First-principles data

When Rh3InGaS2 (R-3m, No. 166) is calculated with HSE06 (remark: doubtful: the cell and its end members may not have kept one structure), the enthalpy of mixing ΔH_mix from the R-3m end members Rh3In2S2 and Rh3Ga2S2 is 3.986 meV atom⁻¹. We ran r2SCAN on Fe5Ni3Ir3Ga (C2, No. 5) and found that its net magnetic moment μ is 1.64 Bohr magnetons per atom. When the (100) surface of Ba2Au2Sn (Immm) (4.8 Å film) is calculated with PBEsol (remark: doubtful: the gap is so narrow that the bands may be crossed or inverted), the calculated lowest direct band-gap energy E_dir is 0.162 eV. We ran HSE06 on Ca4Ag4Bi3Sb (Pm, No. 6) (remark: doubtful: the k-mesh, or the interpolation on it, may be too coarse) and found that its cell volume per atom is 26.4 Å^3/atom.